{"compound": "Si(100)-(2×1), with one H on each dimer atom", "system": "Ru atom (in C5H5Ru; bonded to 5 C, and to 3 Si of the surface) of the adsorbed product of the step Si-H* + RuCp2 → Si-Ru(C5H5)* + CpH, coverage 0.85 per nm²", "method": "r²SCAN ΔSCF on r²SCAN+rVV10 geometries", "remark": "not checked against measurements; the product may have lower forms; less sure for a transition metal in a compound", "initial-state part of the Ru 3d5/2 shift (relative to Ru bonded to 10 C in gaseous RuCp2) [eV]": 1.42}